DFT results

Within PBE, LiFe2ZnAs2 [P4mm] (-1% uniaxial strain along [001]) is found to have a unit cell dimension a of 3.890 Å, a cell length c of 5.661 Å, a density of 6.471 g/cm³, a mean NN distance of 2.410 Å, a shortest Fe–neighbor distance in the first coordination shell of 2.343 Å and a maximum first-shell bond length around iron of 2.751 Å.

Within r2SCAN, GaAlAsP [Cm] (+3% uniaxial strain along [100], other dimensions held) (remark: doubtful) is found to have a conduction-band effective mass of 0.37 m₀.

Within PBE+D3(BJ), 1T-platinum diselenide (uniaxial strain ∥ [0001]: -2%) (remark: without LO-TO splitting) is found to have a highest-frequency Γ mode without LO–TO splitting of 216 cm-1.

barium monoferrite (BaFe2S4) [I4/m] (-2% uniaxial strain along [100]) was studied in CHGNet 0.3.0 (machine-learned potential), where its energy difference ΔE with respect to the unstrained lattice equals 0.168 meV atom⁻¹ and its uniaxial stress σ (positive in tension) equals -0.168 GPa.